DFT results

According to HSE06, K$_2$Mo$_6$Se$_3$S$_3$ (No. 147) has a calculated E$_g$ of 0.37 eV. At the r2SCAN+U level, NiHfO$_3$ (No. 148) shows a modulus of rigidity of 77 GPa and a Young's modulus (Y) of 203 GPa. At the the study of doping limits (r2SCAN, against HSE06's band edges) level, OsAsP (No. 31) shows a p-type Fermi-level pinning energy above the valence-band maximum of -0.34 eV and a depth of the n-type pinning level below the bottom of the conduction band of -0.27 eV. According to r2SCAN+rVV10, BeSnF$_4$ (No. 62) has a self-trapped hole (STH) binding energy of 1.53 eV and a depth of the in-gap state of the self-trapped hole of 3.44 eV. At the RPBE level, VMnP(210) (No. 62) shows a non-dissociative N$_2$ adsorption energy with the RPBE functional of -0.41 eV. At the r2SCAN level, SrSc$_3$HfInCON (No. 63) shows a density of 5.84 g cm⁻³, an E$_{coh}$ per atom of 5.76 eV atom⁻¹ and an electronic DOS g(E$_F$) of 0.38 per eV per atom. At the r2SCAN+rVV10 level, Zn$_{26}$ZrSe$_{27}$ (No. 216) shows a calculated E$_g$ of 0.00 eV. According to r2SCAN, Cu2Al (Cmcm) has an atomic volume of 12.3 Å3/atom. At the r2SCAN+rVV10 level, ZnAl$_2$SiN$_4$ (No. 31) shows a magnetic moment per atom of 0.00 μB per atom. At the r2SCAN level, yttrium metaborate (YB$_3$O$_6$) (No. 14) shows an atomic volume of 9.6 Å3/atom. At the r2SCAN level, SrLaAl$_2$O$_5$F (No. 63) shows a bulk modulus B$_0$ of 178 GPa. According to the study of adsorption in HSE06+D4 (starting from r2SCAN's structures), Pd$_4$Sb(0001) (No. 166) has an adsorption energy ΔE_H calculated with HSE06+D4 of -0.69 eV, an adsorption energy ΔE_S calculated with HSE06+D4 of -0.59 eV and a HSE06-D4 adsorption energy of H relative to that of S of -0.09 eV. At the r2SCAN level, La$_2$RhO$_4$ (No. 64) shows a density of 7.22 g cm⁻³ and an E$_{coh}$ per atom of 6.22 eV atom⁻¹. At the r2SCAN level, the (123) surface of CuBeGePN4 (I-4) (remark: may be polar) shows a specific surface energy of 1.95 J/m^2. According to r2SCAN, LiSr2Mg2ScN4 (P21/c) has a density of 3.78 g cm⁻³, an energy relative to the most stable decomposition products of 37 meV/atom and an E$_{coh}$ per atom of 4.20 eV atom⁻¹. At the r2SCAN level, ordered Ba$_{0.5}$Ca$_{0.5}$H$_2$ (No. 11) shows an atomic volume of 15.1 Å3/atom. According to r2SCAN+rVV10, CuPt$_7$Sn$_8$Te$_8$ (No. 1) has a modulus of rigidity of 48 GPa and a Young's modulus (Y) of 124 GPa. At the HSE06 level, calcium strontium orthosilicate (SrCaSiO$_4$) (No. 14) shows a calculated minimum direct energy gap of 6.41 eV. At the derived from HSE06, and from the study of doping limits (r2SCAN, against HSE06's band edges) level, Ag$_2$ZnSiS$_4$ (No. 82) shows a doping-limit window width of 1.40 eV. According to HSE06, NiTiTe$_3$ (No. 186) has a calculated E$_g$ of 0.00 eV. According to PBEsol, interstitial O in NbSb2 (C2/m) has a binding energy of an extra oxygen atom to the host lattice of 1.51 eV, a change in cell volume induced by one extra oxygen atom of 9.6 Å³ and a net cell magnetic moment change ΔM for one added O atom of 0.00 μ_B. At the r2SCAN level, K$_3$V$_2$AsO$_8$ (No. 1) shows a modulus of rigidity of 20 GPa and a Young's modulus (Y) of 48 GPa. According to r2SCAN, Li$_2$ZnF$_4$ (No. 65) has a modulus of rigidity of 27 GPa and a Young's modulus (Y) of 69 GPa. At the r2SCAN level, V$_{12}$WN$_3$ (No. 2) shows a magnetic moment per atom of 0.00 μB per atom.